Calculated properties

Task: estimate the r²SCAN result for RhCuTi3Zr3Hf4 [R3m, no. 160] (remark: doubtful: the cell and its end members may not have kept one structure).
Answer: formation energy referenced to the R-3m phases of Hf4Zr3Ti3Rh2 and Hf4Zr3Ti3Cu2 -4.838 meV atom⁻¹